Simulation summary

a dielectric-dependent hybrid + spin-orbit coupling predicts that the KTaO₃/SrSnO₃ interface, pseudomorphic on KTaO₃(001) (remark: this method failed a lab check: barrier for electrons) has a conduction band discontinuity ΔE_c (positive if higher in SrSnO₃) of 0.322 eV.
r2SCAN with HSE06 band edges predicts that the LaNi₃/InGaAs₂(001) interface (remark: this method failed its lab check) has an electron Schottky barrier of -0.46 eV and a hole Schottky barrier of 0.98 eV.